{"compound": "copper aluminum boride CuAl2B6", "space_group": "R-3m", "method": "DFT (PBEsol)", "volume [Å³ per atom]": 8.4}
{"compound": "SrMnBi2 intermetallic", "space_group": "I-4m2", "system": "uniaxially strained by +1.5% along [110]", "method": "DFT (PBEsol)", "calculated band gap [eV]": 0.00}